Task: estimate the DD-r2SCANH result for MgSbSe3 (space group R-3).
Answer: calculated band gap 1.79 eV

Q: What does DFT (r2SCAN) give for ordered Mg0.5Hg0.5Te (space group Pmn2_1, no. 31) (+1.5% uniaxial strain along [010], other dimensions held)?
A: The harmonic mean of the directional hole effective masses is 0.446 m_e, the strain energy Es is 1.415 meV per atom and the longitudinal stress in uniaxial tension (+) or compression (−) is 0.876 GPa.